Compound	Space group	Method	Remark	Result
CaClI	C2/m	PBEsol+D3	doubtful	hole mass (harmonic mean over directions) 1.057 m_e
orthorhombic ordered CsCaBr2.5Cl0.5	Amm2	PBEsol+D3(BJ)	doubtful	hole mass (harmonic mean over directions) 1.496 m_e
rhombohedral ordered Sc0.5In0.25Al0.25N	R3m	optB88-vdW	-	hole mass (harmonic mean over directions) 0.623 m_e
monoclinic ordered Na0.75Li0.25Cl0.5I0.5	C2	PBEsol	doubtful	hole mass (harmonic mean over directions) 5.049 m_e
CaCd2ZnTe4	I-4	r2SCAN	-	hole mass (harmonic mean over directions) 0.448 m_e
trigonal BeZn3SSe3	P3m1	r2SCAN+D4	-	hole mass (harmonic mean over directions) 0.400 m_e
orthorhombic K3TaS2Se2	Fmm2	PBEsol	-	hole mass (harmonic mean over directions) 1.041 m_e; shear modulus (Hill average) 6.79 GPa; Young's modulus (Hill average) 18.03 GPa; Poisson's ratio (Hill average) 0.327; longitudinal speed of sound in a polycrystal 2.715 km/s
monoclinic InGa5Se6	Cm	rVV10	-	hole mass (harmonic mean over directions) 0.264 m_e; shear modulus (Hill average) 16.46 GPa; Young's modulus (Hill average) 41.47 GPa; highest zone-centre vibration of the computed cell 283.6 cm⁻¹; energy of mixing from GaSe and InSe in the C2/m structure 0.522 meV/atom; Poisson's ratio (Hill average) 0.260
rhombohedral ordered Cs0.5K0.5Ga0.5In0.5Cl3	R3	r2SCAN	-	hole mass (harmonic mean over directions) 0.987 m_e
KBSiS4	I-4	PBEsol	doubtful	hole mass (harmonic mean over directions) 1.143 m_e
trigonal LaInCN2O2	P3m1	vdW-DF3-opt1	doubtful	hole mass (harmonic mean over directions) 1.764 m_e
monoclinic Al3PAsSb	Cm	TASK	doubtful	hole mass (harmonic mean over directions) 0.409 m_e
β-BaHfP2O8	-	HSE06	doubtful	hole mass (harmonic mean over directions) 2.651 m_e
CsNbCl6	R-3	LDA	doubtful	hole mass (harmonic mean over directions) 1.653 m_e
monoclinic Rb4Au2HCl	P2/m	PBEsol	-	hole mass (harmonic mean over directions) 1.084 m_e; shear modulus (Hill average) 6.08 GPa; Young's modulus (Hill average) 15.66 GPa; highest zone-centre vibration of the computed cell 438.3 cm⁻¹; Poisson's ratio (Hill average) 0.289; longitudinal speed of sound in a polycrystal 2.135 km/s
tetragonal Mg2Cd3ZnS6	P-4m2	r2SCAN	-	hole mass (harmonic mean over directions) 0.555 m_e
monoclinic BaPb2O3	C2/c	PBEsol	-	hole mass (harmonic mean over directions) 0.609 m_e; shear modulus (Hill average) 17.32 GPa; Young's modulus (Hill average) 45.29 GPa; highest zone-centre vibration of the computed cell 503.2 cm⁻¹; Poisson's ratio (Hill average) 0.307; longitudinal speed of sound in a polycrystal 2.814 km/s
monoclinic MgScCuTe3	P21/m	r2SCAN	doubtful	hole mass (harmonic mean over directions) 0.432 m_e
monoclinic K2CaZrS4	P2/m	LDA	-	hole mass (harmonic mean over directions) 0.508 m_e; shear modulus (Hill average) 33.36 GPa; Young's modulus (Hill average) 82.23 GPa; Poisson's ratio (Hill average) 0.232; longitudinal speed of sound in a polycrystal 5.622 km/s
monoclinic KTlCu2Br2Cl2	C2	PBEsol	-	hole mass (harmonic mean over directions) 1.809 m_e; highest zone-centre vibration of the computed cell 387.4 cm⁻¹; energy of mixing from KTlCu2Cl4 and KTlCu2Br4 in the I222 structure 3.264 meV/atom
orthorhombic Al2NP	Pmn21	LDA	doubtful: the gap is so narrow that the bands may be inverted	hole mass (harmonic mean over directions) 0.344 m_e
monoclinic Mg4ZnCdS6	C2/m	vdW-DF2	-	hole mass (harmonic mean over directions) 0.854 m_e
hexagonal KBrF2	P63/mmc	BEEF-vdW	-	hole mass (harmonic mean over directions) 2.615 m_e; elastic constant C11 22.84 GPa; elastic constant C12 11.67 GPa; elastic constant C13 15.35 GPa; elastic constant C33 33.85 GPa
cubic BTaO4	F-43m	LDA	doubtful	hole mass (harmonic mean over directions) 1.855 m_e